Computed values

DFT (PBEsol) gives O6Pb2TiZr in Pmm2 ((010) in-plane biaxial strain of +2.25%) a maximum distance from Pb to its first-shell neighbors of 2.922 Å and a strain perpendicular to the (010) plane of -1.524 %.